First-principles data

HSE06 predicts that As2 Ga3 In1 Sb2 in Amm2 (under an applied pressure of 4 GPa) has a calculated direct band gap of 0.425 eV.
HSE06+D3(BJ) predicts that N1 Se1 Ta1 in R-3m (in the unit cell of TaNS) has a calculated direct band gap of 0.642 eV.
PBEsol0 gives the strontium cadmium oxide Sr5CdO6 in C2/m a calculated direct band gap of 4.787 eV.
evGW0@r²SCAN predicts that Ge3 Hf1 O12 Sr4 in P-1 has a calculated direct band gap of 4.787 eV.